1. ordered Cd<sub>0.4</sub>Hg<sub>0.2</sub>Mg<sub>0.4</sub>S<sub>0.8</sub>Se<sub>0.2</sub> in C2, #5, C2 configuration, 50% heteroatomic pairs: HSE06 computed energy band gap 0.7 eV